| Formula | Space group | System | Method | Remark | Surface energy per unit area [J m-2] |
|---|---|---|---|---|---|
| MgCuAs | P63mc | (11-20) facet, 8.2 Å slab | r²SCAN | - | 0.90 |
| RuNi4Al5 | C2/m | (100) facet, 17.8 Å slab | HSE06 | doubtful: it includes the strain energy of another functional's geometry | 1.97 |